First-principles data

compound & symmetry & theory & mean Bader charge (Y) [e] & mean Bader charge (Ni) [e] & mean Bader charge (Cu) [e] \\
\hline
Cu$_{2}$Ni$_{7}$Y$_{3}$ & R$\bar{3}$m, #166 & DFT (r2SCAN) & 1.58 & -0.59 & -0.31 \\